| crystal | space group | system | theory | remark | lattice thermal conductivity along the b axis at 600 K (BTE, r2SCAN+U) with the atomic mass of one element modified [W m-1 K-1] | lattice thermal conductivity along the c axis at 600 K (BTE, r2SCAN+U, one element's mass altered) [W m-1 K-1] |
|---|---|---|---|---|---|---|
| AlCrO3 | R3c | temperature: 600, mass of: Al, mass: 52.0 | Boltzmann equation in r2SCAN+U, with Al's mass set to 52 | without scattering by spins | 12.36 | 13.54 |